Relaxed structures from a DFT study of Cu on Ga's site at the As core of the perfect 60° dislocation in GaAs (F-43m)

They can include metastable forms and reference structures, such as a clean host or a free molecule. Learned potentials proposed many of the starting structures, and made any amorphous part.

The defect in the dipole's cell (As288CuGa287, charge +2, net moment 0.1 μB), relaxed in r2SCAN:
576
Lattice="18.9511 -19.7375 -0.8986 22.6495 19.7375 0.508 0 0 16.0337" pbc="T T T"
As 24.813 -0.427 -0.205
As 23.008 -3.698 0.031
Ga 18.333 -2.868 0.018
Ga 25.318 -2.864 0.032
As 16.092 -3.741 0.105
As 20.662 -16.862 0.192
Ga 23.046 -16.036 0.176
As 23.196 -13.563 0.232
As 25.606 -10.267 0.243
Ga 20.927 -9.446 0.226
As 20.869 -6.983 0.172
As 27.956 -6.912 0.223
Ga 16.263 -6.186 0.225
Ga 23.178 -6.163 0.154
As 30.337 -3.43 0.2
Ga 16.126 -16.042 0.253
As 16.281 -13.587 0.314
Ga 25.556 -12.759 0.259
Ga 18.581 -12.739 0.259
As 18.623 -10.28 0.265
Ga 27.952 -9.429 0.29
Ga 30.3 -5.986 0.285
Ga 14.068 -9.485 0.367
As 14.008 -7.061 0.365
Ga 11.652 -3.023 0.394
As 11.14 -0.663 0.399
As 11.781 -10.287 0.483
Ga 32.881 -2.74 0.495
Ga 9.464 -6.356 0.581
As 40.46 -0.437 0.639
As 7.158 -7.046 0.699
As 9.467 -3.969 0.698
As 33.509 -0.321 0.733
Ga 35.92 0.437 0.684
Ga 5.183 -2.849 0.842
As 36.466 2.859 0.825
Ga 34.442 7.042 0.942
As 5.747 -0.441 1.038
Ga 1.244 0.435 1.001
Ga 32.141 3.965 0.998
As 32.13 6.354 1.048
Ga 8.181 0.344 1.05
As 8.831 2.764 1.148
As 29.905 3.105 1.142
Ga 29.81 10.28 1.144
Ga 27.561 7.073 1.234
As 27.52 9.495 1.246
Ga 11.346 3.468 1.305
As 11.315 6.017 1.278
Ga 13.649 6.936 1.349
As 13.657 9.455 1.291
Ga 22.973 10.284 1.345
Ga 25.334 13.592 1.32
Ga 25.444 3.744 1.422
As 18.403 6.16 1.424
As 25.31 6.189 1.355
Ga 20.71 6.987 1.412
As 20.669 9.448 1.378
Ga 16.003 10.278 1.357
As 23.031 12.741 1.368
As 16.068 12.764 1.357
Ga 18.429 13.559 1.391
As 18.635 16.023 1.447
As 25.517 16.044 1.395
Ga 21.013 16.865 1.441
As 16.249 2.847 1.5
As 23.206 2.863 1.522
Ga 18.553 3.696 1.518
As 14.444 -0.518 1.653
Ga 16.678 0.404 1.726
As 21.349 -0.432 1.79
As 28.268 -0.355 1.791
Ga 23.612 0.425 1.76
As 19.512 -3.706 2.044
Ga 21.791 -2.873 2.008
As 26.6 -3.65 2.08
Ga 14.929 -2.916 2.094
Ga 28.949 -2.768 2.134
Ga 30.27 0.899 2.074
As 17.208 -16.886 2.244
Ga 19.544 -16.026 2.201
Ga 22.042 -12.734 2.233
As 22.092 -10.265 2.232
Ga 24.421 -9.445 2.234
As 17.415 -7.004 2.231
As 24.385 -6.968 2.174
Ga 19.696 -6.165 2.168
Ga 26.714 -6.13 2.202
As 19.712 -13.565 2.256
Ga 15.185 -12.741 2.328
As 29.117 -10.312 2.314
Ga 17.483 -9.456 2.273
As 31.477 -6.883 2.319
As 15.204 -10.307 2.352
Ga 12.871 -6.283 2.388
As 12.752 -3.872 2.369
Ga 10.634 -9.529 2.509
Ga 33.856 -6.121 2.457
As 34.022 -3.637 2.504
As 10.608 -7.127 2.556
Ga 36.462 -2.865 2.558
Ga 6.069 -6.21 2.728
Ga 8.458 -3.091 2.748
As 36.988 -0.435 2.673
Ga 39.373 0.415 2.651
As 6.16 -3.779 2.826
Ga 32.578 0.724 2.779
Ga 35.467 3.779 2.844
As 35.544 6.2 2.92
As 2.283 -0.416 3.021
Ga 4.656 0.443 3.025
As 33.175 3.079 2.97
As 9.06 -0.731 3.096
As 5.208 2.868 3.097
Ga 7.652 3.631 3.137
Ga 30.995 7.108 3.075
As 30.961 9.51 3.125
Ga 28.762 3.897 3.163
As 7.758 6.12 3.175
As 28.716 6.306 3.22
Ga 10.136 6.897 3.258
As 24.108 9.455 3.342
Ga 12.486 10.325 3.274
Ga 26.389 10.302 3.266
As 26.423 12.739 3.309
As 12.659 2.716 3.36
As 26.595 2.912 3.432
As 14.873 6.129 3.378
As 21.876 6.16 3.422
Ga 17.202 6.97 3.414
Ga 24.156 7.005 3.363
As 17.176 9.446 3.371
Ga 19.505 10.264 3.381
As 19.571 12.73 3.394
Ga 21.899 13.564 3.38
As 22.101 16.023 3.443
Ga 24.434 16.889 3.409
Ga 13.143 0.263 3.543
As 19.757 2.862 3.548
Ga 14.982 3.647 3.46
Ga 22.035 3.704 3.511
Ga 27.039 0.496 3.744
As 17.87 -0.437 3.783
As 24.814 -0.43 3.804
Ga 20.14 0.417 3.759
As 23.008 -3.702 4.041
Ga 18.333 -2.871 4.028
Ga 25.318 -2.867 4.041
As 16.091 -3.74 4.115
As 20.645 -16.857 4.207
Ga 23.02 -16.017 4.198
As 23.187 -13.551 4.244
As 25.604 -10.264 4.25
Ga 20.927 -9.452 4.234
As 20.868 -6.987 4.182
As 27.957 -6.914 4.229
Ga 16.265 -6.188 4.236
Ga 23.177 -6.167 4.163
As 30.339 -3.432 4.207
Ga 16.128 -16.042 4.261
As 16.278 -13.586 4.324
Ga 25.549 -12.753 4.266
Ga 18.581 -12.742 4.266
As 18.621 -10.283 4.274
Ga 27.952 -9.433 4.296
Ga 30.301 -5.988 4.292
Ga 14.077 -9.511 4.371
As 14.021 -7.091 4.363
Ga 11.644 -3.052 4.382
As 11.125 -0.685 4.437
As 11.792 -10.32 4.479
Ga 32.884 -2.74 4.502
Ga 9.465 -6.399 4.588
As 7.153 -7.067 4.706
As 9.469 -4.015 4.698
As 40.435 -0.437 4.656
As 33.515 -0.32 4.738
Ga 35.927 0.44 4.689
Ga 5.154 -2.863 4.846
As 36.466 2.864 4.833
Ga 34.448 7.016 4.944
Ga 8.09 0.338 5.031
Ga 1.202 0.444 5.029
Ga 32.14 3.958 5.005
As 5.683 -0.442 5.052
As 29.904 3.098 5.148
As 32.13 6.345 5.055
As 8.802 2.74 5.162
Ga 27.558 7.064 5.242
Ga 29.808 10.262 5.152
Ga 11.327 3.448 5.308
As 11.308 6 5.292
As 13.653 9.446 5.301
As 27.516 9.485 5.253
Ga 25.324 13.583 5.328
Ga 25.443 3.739 5.43
As 18.396 6.151 5.433
As 25.307 6.183 5.362
Ga 13.645 6.925 5.358
Ga 20.704 6.98 5.421
As 20.662 9.442 5.386
Ga 15.999 10.271 5.367
Ga 22.966 10.278 5.353
As 23.022 12.736 5.376
As 16.064 12.759 5.367
Ga 18.424 13.555 5.402
As 25.493 16.037 5.404
As 16.237 2.837 5.51
As 23.205 2.859 5.529
Ga 18.546 3.687 5.528
As 18.627 16.02 5.46
Ga 21 16.863 5.458
As 14.365 -0.527 5.715
Ga 16.632 0.391 5.746
As 21.349 -0.436 5.795
As 28.269 -0.359 5.798
Ga 23.611 0.421 5.766
Ga 21.789 -2.877 6.017
As 19.507 -3.709 6.055
As 26.601 -3.653 6.087
Ga 14.939 -2.919 6.11
Ga 28.95 -2.77 6.141
Ga 30.273 0.893 6.077
Ga 19.538 -16.022 6.221
As 22.092 -10.265 6.244
Ga 24.421 -9.448 6.244
As 17.413 -7.008 6.242
As 24.385 -6.971 6.183
Ga 19.694 -6.167 6.179
Ga 26.715 -6.133 6.209
As 17.204 -16.884 6.257
As 19.71 -13.562 6.268
Ga 15.183 -12.738 6.343
Ga 22.04 -12.733 6.251
As 29.115 -10.312 6.321
Ga 17.481 -9.459 6.283
As 31.475 -6.883 6.327
As 12.782 -3.928 6.327
As 15.199 -10.303 6.373
Ga 12.882 -6.337 6.382
Ga 10.644 -9.586 6.504
As 10.627 -7.197 6.536
Ga 33.855 -6.122 6.466
As 34.019 -3.637 6.514
Ga 36.457 -2.864 6.571
Ga 6.056 -6.242 6.732
Ga 8.411 -3.172 6.724
As 36.98 -0.433 6.687
Ga 39.361 0.418 6.672
As 6.115 -3.809 6.827
Ga 32.58 0.723 6.785
Ga 35.467 3.781 6.858
As 35.541 6.203 6.938
As 2.265 -0.412 7.037
Ga 4.629 0.456 7.05
As 33.175 3.079 6.98
As 8.847 -0.772 7.096
As 5.191 2.878 7.109
Ga 7.627 3.642 7.147
Ga 30.992 7.093 7.082
As 30.959 9.492 7.133
Ga 28.761 3.889 7.171
As 7.751 6.127 7.181
As 28.712 6.296 7.228
Ga 10.131 6.898 7.268
As 24.102 9.449 7.349
Ga 12.485 10.324 7.282
Ga 26.382 10.29 7.272
As 26.409 12.726 7.317
As 12.634 2.73 7.4
As 26.594 2.907 7.44
As 14.867 6.123 7.391
As 21.874 6.156 7.429
Ga 17.201 6.965 7.425
Ga 24.154 7 7.37
As 17.174 9.442 7.38
Ga 19.505 10.262 7.391
As 19.571 12.728 7.404
Ga 21.899 13.563 7.392
Ga 24.434 16.889 7.428
Ga 14.989 3.641 7.479
Ga 22.035 3.701 7.518
As 22.101 16.023 7.456
As 19.758 2.859 7.555
Ga 13.189 0.331 7.692
As 17.871 -0.439 7.783
As 24.816 -0.432 7.81
Ga 20.142 0.414 7.76
Ga 27.04 0.493 7.751
As 23.009 -3.703 8.048
Ga 18.329 -2.872 8.041
Ga 25.319 -2.869 8.048
As 16.087 -3.745 8.13
As 20.647 -16.856 8.223
Ga 23.026 -16.025 8.233
Ga 20.927 -9.45 8.245
As 20.869 -6.987 8.19
As 27.956 -6.913 8.237
Ga 16.259 -6.193 8.247
Ga 23.178 -6.168 8.172
As 30.337 -3.431 8.216
As 11.016 -0.893 8.228
Ga 16.126 -16.04 8.275
As 16.278 -13.586 8.335
As 23.19 -13.556 8.259
Ga 25.551 -12.758 8.286
Ga 18.581 -12.741 8.28
As 18.622 -10.282 8.283
As 25.605 -10.266 8.261
Ga 27.951 -9.43 8.305
Ga 30.301 -5.987 8.3
Ga 11.642 -3.261 8.342
Ga 14.067 -9.495 8.392
As 14.006 -7.07 8.398
As 11.783 -10.303 8.511
Ga 32.882 -2.74 8.512
Ga 9.468 -6.535 8.563
As 9.463 -4.172 8.608
As 7.139 -7.1 8.708
As 40.437 -0.435 8.671
As 33.51 -0.32 8.749
Ga 35.921 0.44 8.703
As 36.464 2.863 8.845
Ga 5.171 -2.864 8.864
Ga 32.141 3.96 9.016
Ga 34.445 7.029 8.965
As 5.646 -0.422 9.081
Ga 1.206 0.445 9.056
Ga 7.991 0.424 9.085
As 32.13 6.348 9.067
As 8.781 2.785 9.178
As 29.904 3.101 9.159
Ga 29.796 10.235 9.16
As 11.302 6.021 9.307
Ga 27.554 7.053 9.25
As 13.654 9.451 9.309
As 27.506 9.471 9.26
Ga 25.33 13.588 9.339
Ga 11.339 3.483 9.364
Ga 25.442 3.735 9.438
As 18.402 6.156 9.442
As 25.303 6.178 9.371
Ga 13.648 6.932 9.373
Ga 20.709 6.984 9.429
As 20.667 9.445 9.395
Ga 16.001 10.274 9.376
Ga 22.971 10.281 9.362
As 23.028 12.739 9.387
As 16.065 12.762 9.375
Ga 18.426 13.558 9.411
As 25.506 16.044 9.421
As 16.249 2.846 9.524
As 23.204 2.857 9.537
Ga 18.556 3.693 9.535
As 18.628 16.022 9.47
Ga 21.002 16.865 9.472
As 14.394 -0.517 9.747
Ga 16.655 0.402 9.745
As 21.353 -0.437 9.797
As 28.269 -0.357 9.807
Ga 23.614 0.42 9.771
Ga 21.79 -2.877 10.023
As 19.51 -3.711 10.062
As 26.601 -3.652 10.096
Ga 14.909 -2.935 10.111
Ga 28.95 -2.769 10.15
Ga 30.271 0.897 10.09
Ga 19.54 -16.022 10.237
As 17.414 -7.008 10.25
As 24.386 -6.969 10.192
Ga 19.695 -6.168 10.186
Ga 26.715 -6.131 10.218
As 17.205 -16.884 10.268
As 19.712 -13.562 10.278
Ga 22.042 -12.731 10.264
As 22.092 -10.264 10.252
As 29.117 -10.299 10.33
Ga 17.482 -9.458 10.292
Ga 24.422 -9.446 10.254
As 31.477 -6.878 10.336
Ga 15.183 -12.737 10.352
As 15.2 -10.302 10.382
Ga 12.857 -6.282 10.416
As 12.724 -3.86 10.411
As 9.675 -0.886 10.357
Ga 10.637 -9.542 10.543
Ga 33.857 -6.118 10.475
As 34.02 -3.635 10.523
As 10.603 -7.142 10.591
Ga 8.594 -3.156 10.614
Ga 36.458 -2.863 10.581
Ga 6.097 -6.184 10.73
As 36.979 -0.433 10.697
Ga 39.361 0.419 10.686
As 6.245 -3.741 10.812
Ga 32.577 0.724 10.797
Ga 35.466 3.782 10.868
As 33.174 3.08 10.991
As 35.541 6.203 10.95
As 2.281 -0.411 11.057
Ga 4.66 0.436 11.13
As 5.214 2.868 11.136
Ga 30.995 7.103 11.095
As 30.96 9.504 11.146
Ga 7.664 3.629 11.226
Ga 28.762 3.895 11.182
As 7.76 6.128 11.199
As 28.715 6.303 11.238
Ga 10.133 6.916 11.291
Ga 12.488 10.332 11.292
Ga 26.399 10.312 11.28
As 26.446 12.754 11.32
As 12.667 2.752 11.412
As 26.595 2.911 11.449
As 14.881 6.142 11.4
As 21.882 6.165 11.438
Ga 17.209 6.978 11.432
Ga 24.161 7.011 11.379
As 17.181 9.453 11.389
As 24.117 9.463 11.358
Ga 19.51 10.269 11.399
As 19.576 12.734 11.412
Ga 21.904 13.568 11.401
Ga 24.441 16.896 11.444
Ga 14.993 3.663 11.484
Ga 22.04 3.708 11.526
As 22.108 16.026 11.466
As 19.764 2.865 11.564
Ga 13.136 0.304 11.673
As 17.888 -0.434 11.783
As 24.816 -0.43 11.818
Ga 20.154 0.419 11.761
Ga 27.04 0.496 11.76
Ga 18.326 -2.871 12.042
As 16.083 -3.743 12.129
As 23.009 -3.701 12.056
Ga 25.319 -2.866 12.057
As 20.653 -16.858 12.231
Ga 23.034 -16.022 12.238
As 20.87 -6.985 12.198
As 27.957 -6.909 12.247
Ga 23.179 -6.166 12.18
As 30.337 -3.429 12.225
Ga 16.125 -16.04 12.283
As 16.279 -13.585 12.343
As 23.194 -13.553 12.268
Ga 25.557 -12.752 12.295
Ga 18.581 -12.739 12.287
As 18.623 -10.281 12.292
As 25.606 -10.262 12.27
Ga 20.928 -9.448 12.253
Ga 27.952 -9.426 12.316
Ga 16.26 -6.19 12.252
Ga 30.301 -5.985 12.31
Ga 14.068 -9.49 12.397
As 14.007 -7.066 12.4
Ga 11.626 -2.995 12.44
As 10.997 -0.624 12.356
As 11.785 -10.3 12.524
Ga 32.881 -2.739 12.52
Ga 9.457 -6.334 12.603
As 7.158 -7.041 12.721
As 9.445 -3.935 12.713
As 40.44 -0.435 12.681
Ga 35.92 0.44 12.712
Ga 5.224 -2.813 12.842
As 33.509 -0.32 12.759
As 36.464 2.863 12.854
As 5.932 -0.458 12.998
Ga 32.141 3.962 13.026
Ga 34.445 7.032 12.975
Ga 1.212 0.44 13.068
As 32.13 6.35 13.077
Cu 8.127 0.475 13.246
As 8.888 2.709 13.177
As 29.904 3.104 13.169
Ga 29.813 10.283 13.168
Ga 11.313 3.513 13.344
As 11.327 6.047 13.311
Ga 27.562 7.075 13.259
As 13.663 9.466 13.317
As 27.522 9.498 13.27
Ga 25.346 13.596 13.34
Ga 25.446 3.745 13.447
As 25.312 6.191 13.38
Ga 13.656 6.952 13.379
Ga 20.713 6.991 13.437
As 20.673 9.451 13.403
Ga 16.006 10.284 13.384
Ga 22.977 10.287 13.369
As 23.041 12.744 13.391
As 16.069 12.769 13.384
Ga 18.429 13.561 13.419
As 25.558 16.046 13.408
As 16.256 2.856 13.528
As 23.208 2.864 13.546
Ga 18.559 3.702 13.544
As 18.407 6.164 13.45
As 18.632 16.024 13.478
Ga 21.006 16.866 13.48
As 14.458 -0.507 13.695
Ga 16.689 0.416 13.748
As 21.354 -0.431 13.806
As 28.268 -0.355 13.817
Ga 23.616 0.425 13.78
Ga 21.789 -2.873 14.03
As 19.508 -3.707 14.067
As 26.601 -3.65 14.105
Ga 14.929 -2.915 14.12
Ga 30.27 0.899 14.1
Ga 19.541 -16.021 14.237
As 24.386 -6.967 14.201
Ga 19.695 -6.164 14.193
Ga 26.715 -6.13 14.228
Ga 28.95 -2.767 14.159
As 17.206 -16.886 14.273
As 19.713 -13.561 14.285
Ga 22.043 -12.729 14.268
As 22.093 -10.262 14.261
As 29.119 -10.299 14.34
Ga 17.482 -9.456 14.299
Ga 24.423 -9.444 14.263
As 17.415 -7.006 14.256
As 31.477 -6.877 14.345
Ga 15.183 -12.735 14.358
As 15.2 -10.299 14.387
Ga 12.864 -6.265 14.412
As 12.746 -3.848 14.402
Ga 10.632 -9.51 14.536
Ga 33.857 -6.118 14.484
As 34.02 -3.635 14.531
As 10.601 -7.104 14.58
Ga 36.457 -2.864 14.587
Ga 6.079 -6.188 14.749
As 36.979 -0.435 14.704
Ga 39.36 0.417 14.69
As 6.184 -3.752 14.845
Ga 8.469 -3.003 14.776
Ga 32.577 0.724 14.806
Ga 35.466 3.783 14.876
As 2.352 -0.417 15.03
Ga 4.779 0.403 14.991
As 33.174 3.08 14.999
As 35.542 6.204 14.958
As 9.108 -0.648 15.075
As 5.249 2.854 15.113
Ga 7.701 3.629 15.125
Ga 30.996 7.115 15.101
Ga 28.763 3.902 15.19
As 7.768 6.125 15.201
As 28.717 6.311 15.246
As 30.961 9.519 15.152
Ga 10.138 6.916 15.287
Ga 12.489 10.333 15.3
Ga 26.396 10.311 15.29
As 26.434 12.751 15.334
As 12.666 2.738 15.38
As 14.881 6.139 15.405
As 21.882 6.166 15.446
Ga 17.208 6.978 15.441
Ga 24.161 7.011 15.388
As 17.182 9.453 15.396
As 24.114 9.462 15.367
Ga 19.512 10.27 15.407
As 19.581 12.736 15.418
Ga 21.911 13.57 15.404
Ga 24.471 16.896 15.425
As 26.596 2.916 15.458
Ga 14.986 3.656 15.488
Ga 22.04 3.71 15.535
As 22.128 16.028 15.464
Ga 13.167 0.286 15.583
As 19.764 2.866 15.573
As 17.895 -0.431 15.796
Ga 20.158 0.421 15.776
Ga 27.038 0.499 15.769
